Calculated properties

We ran LAK on r2SCAN geometries on an O atom (bonded to 1 In, 1 Ga and 1 Zn; 3.07 Å from the defect) at an O vacancy holding one H (charge +1; as H on metal; the missing O was bonded to 1 In and 2 Zn; nearest metals Zn at 1.8 Å, Zn at 1.9 Å, In at 2.8 Å, Zn at 2.8 Å and Zn at 3.3 Å) in amorphous In-Ga-Zn-O (In:Ga:Zn = 1:1:2) (remark: such values missed their lab check; a learned potential made the glass) and found that its quadrupole coupling C_Q of ¹⁷O is 4.04 MHz.
When an O atom (bonded to 2 In and 1 Ga; 3.37 Å from the defect) at interstitial H (charge +1; as a hydroxyl; nearest metals In at 2.8 Å, In at 2.8 Å, Ga at 2.8 Å, In at 2.9 Å and Ga at 2.9 Å) in amorphous InGaZnO4 of low density (4.75 g/cm³) is calculated with r2SCAN (remark: such values missed their lab check; a learned potential made the glass), the quadrupole coupling C_Q of ¹⁷O is 4.37 MHz and the field-gradient asymmetry η is 0.88.
We ran r2SCAN on an O atom (bonded to 1 In and 3 Zn at 1.91 to 2.14 Å) in amorphous In-Ga-Zn-O (In:Ga:Zn = 2:1:2) (non-defective cell, melt-quench realization 1) (remark: such values missed their lab check; a learned potential made the glass) and found that its quadrupole coupling C_Q of ¹⁷O is 1.66 MHz and its field-gradient asymmetry η is 0.39.
When an O atom (bonded to 1 In and 3 Zn; 3.83 Å from the defect) at interstitial H (charge +1; as a hydroxyl; nearest metals Zn at 2.3 Å, Ga at 2.5 Å, Zn at 2.5 Å, In at 2.6 Å and Zn at 2.9 Å) in amorphous In-Ga-Zn-O (In:Ga:Zn = 1:1:4) is calculated with r2SCAN (remark: such values missed their lab check; a learned potential made the glass; includes a lasting rearrangement of the glass), the quadrupole coupling C_Q of ¹⁷O is 1.89 MHz and the field-gradient asymmetry η is 0.32.
We ran HSE06 on r2SCAN geometries on an O atom (neighbours In at 2.13 Å (which has 5 O), In at 2.16 Å (5 O), Ga at 2.20 Å (5 O), In at 2.33 Å (5 O); 2.44 Å from the defect) at an O vacancy (charge +2; the missing O was bonded to 4 In; nearest metals In at 2.1 Å, In at 2.5 Å, In at 2.6 Å, In at 2.7 Å and Zn at 3.6 Å) in amorphous In-Ga-Zn-O (In:Ga:Zn = 2:1:1) (remark: such values missed their lab check; a learned potential made the glass) and found that its quadrupole coupling C_Q of ¹⁷O is 3.86 MHz and its field-gradient asymmetry η is 0.71.
When an O atom (bonded to 4 In at 2.05 to 2.23 Å) in amorphous In2O3 (defect-free, quenched sample 4) is calculated with LAK on r2SCAN geometries (remark: such values missed their lab check; a learned potential made the glass; the sign means little, as η is near 1), the quadrupole coupling C_Q of ¹⁷O is 1.75 MHz.
When an O atom (bonded to 3 In and 1 Zn; 2.75 Å from the defect) at an O vacancy holding two H (charge +2; as one H on metal and a hydroxyl; the missing O was bonded to 3 In and 1 Zn; nearest metals In at 1.9 Å, In at 2.3 Å, Zn at 2.6 Å, In at 2.8 Å and In at 3.4 Å) in amorphous In-Ga-Zn-O (In:Ga:Zn = 10:1:1) is calculated with r2SCAN (remark: such values missed their lab check; a learned potential made the glass), the quadrupole coupling C_Q of ¹⁷O is 2.43 MHz and the field-gradient asymmetry η is 0.39.
We ran LAK on r2SCAN geometries on an O atom (bonded to 2 In and 2 Zn; 2.82 Å from the defect) at an O vacancy holding one H (charge +1; as H on metal; the missing O was bonded to 2 In and 1 Zn; nearest metals Zn at 1.8 Å, In at 2.0 Å, In at 2.3 Å, In at 3.3 Å and Zn at 3.5 Å) in amorphous In-Ga-Zn oxide (In:Ga:Zn = 2:1:3) (remark: such values missed their lab check; a learned potential made the glass) and found that its quadrupole coupling C_Q of ¹⁷O is -1.87 MHz.
We ran r2SCAN on an O atom (bonded to 4 In; 2.96 Å from the defect) at an O vacancy holding two H (charge 0; as two H on metals; the missing O was bonded to 4 In and 1 Zn; nearest metals Zn at 1.7 Å, In at 2.4 Å, In at 2.6 Å, In at 2.7 Å and In at 2.7 Å) in amorphous oxide of In and Zn in the atomic ratio 5:1 (remark: such values missed their lab check; a learned potential made the glass) and found that its quadrupole coupling C_Q of ¹⁷O is -1.90 MHz and its field-gradient asymmetry η is 0.83.
We ran r2SCAN on an O atom (bonded to 3 Ga; 2.97 Å from the defect) at interstitial H (charge +1; as a hydroxyl; nearest metals Ga at 2.3 Å, Ga at 2.4 Å, Ga at 2.4 Å, Ga at 2.8 Å and Ga at 3.0 Å) in amorphous Ga2O3 (remark: such values missed their lab check; a learned potential made the glass) and found that its quadrupole coupling C_Q of ¹⁷O is 6.32 MHz and its field-gradient asymmetry η is 0.38.
We ran HSE06 on r2SCAN geometries on an O atom (bonded to 2 In, 1 Ga and 1 Zn at 1.87 to 2.33 Å) in amorphous In-Ga-Zn-O (In:Ga:Zn = 2:2:1) (non-defective cell, melt-quench realization 4) (remark: such values missed their lab check; a learned potential made the glass) and found that its quadrupole coupling C_Q of ¹⁷O is -2.64 MHz.
When an O atom (bonded to 1 Ga and 3 Zn; 2.70 Å from the defect) at an O vacancy (charge 0; the missing O was bonded to 2 Ga and 2 Zn; nearest metals Ga at 1.4 Å, Ga at 1.6 Å, Zn at 2.3 Å, Zn at 2.8 Å and Zn at 2.9 Å) in amorphous Ga-Zn oxide (Ga:Zn = 1:1) is calculated with HSE06 on r2SCAN geometries (remark: such values missed their lab check; a learned potential made the glass), the quadrupole coupling C_Q of ¹⁷O is 2.40 MHz.